α-quartz silica (P3221, No. 154), Na_i-B_Si associate, spin-1/2 center with charge -1 and roughly C1 symmetry by PBEsol on HSE06 geometries (remark: this charge is never the stable one) => net spin magnetization summed over all B sites 0.00 electrons, net spin magnetization summed over all Na sites 0.01 electrons, net spin magnetization summed over all O sites 0.49 electrons, net spin magnetization summed over all Si sites 0.50 electrons
h-boron nitride (P63/mmc, No. 194), Si_B-Mg_B associate, defect charge +1, spin quantum number S = 1/2, quasi-C1 symmetry, lattice fixed at experiment by PBEsol on HSE06 geometries => net spin magnetization summed over all B sites 0.04 electrons, net spin magnetization summed over all Mg sites 0.01 electrons, net spin magnetization summed over all N sites 0.94 electrons, net spin magnetization summed over all Si sites 0.01 electrons
β-silicon nitride (P63/m, No. 176), Mg_Si-B_Si associate, q = -2, S = 1/2, approximate Cs symmetry by DD-PBE0 on HSE06 geometries => net spin magnetization summed over all B sites -0.01 electrons, net spin magnetization summed over all Mg sites 0.00 electrons, net spin magnetization summed over all N sites 0.99 electrons, net spin magnetization summed over all Si sites 0.02 electrons
zircon-type hafnium silicate, F_O-B_Si associate, q = -1, S = 1/2, approximate Cs symmetry by r2SCAN on HSE06 geometries (remark: this charge is never the stable one) => net spin magnetization summed over all B sites 0.40 electrons, net spin magnetization summed over all F sites 0.00 electrons, net spin magnetization summed over all Hf sites 0.12 electrons, net spin magnetization summed over all O sites 0.33 electrons, net spin magnetization summed over all Si sites 0.15 electrons
4H-SiC (P63mc), B on C's site next to Ge on Si's site, 4H polytype, charge 0, spin 1/2, on the hexagonal site of Si and the quasi-cubic site of C, about C1 symmetry by hybrid DFT (HSE06) => net spin magnetization summed over all B sites 0.31 electrons, net spin magnetization summed over all C sites 0.49 electrons, net spin magnetization summed over all Ge sites 0.07 electrons, net spin magnetization summed over all Si sites 0.13 electrons
hexagonal gallium nitride, Li_Ga-B_Ga associate, spin-1/2 center with charge -1 and roughly C1 symmetry by DD-PBE0 on HSE06 geometries => net spin magnetization summed over all B sites -0.01 electrons, net spin magnetization summed over all Ga sites 0.00 electrons, net spin magnetization summed over all Li sites 0.02 electrons, net spin magnetization summed over all N sites 1.00 electrons
periclase (magnesium oxide), N_O-B_Mg associate, q = -1, S = 1/2, approximate Cs symmetry by PBEsol on HSE06 geometries (remark: this charge is never the stable one) => net spin magnetization summed over all B sites 0.57 electrons, net spin magnetization summed over all Mg sites 0.11 electrons, net spin magnetization summed over all N sites 0.04 electrons, net spin magnetization summed over all O sites 0.28 electrons
cubic diamond (carbon), O_C-B_C associate, spin-1/2 center with charge -2 and roughly C1 symmetry by r2SCAN on HSE06 geometries => net spin magnetization summed over all B sites 0.00 electrons, net spin magnetization summed over all C sites 0.89 electrons, net spin magnetization summed over all O sites 0.12 electrons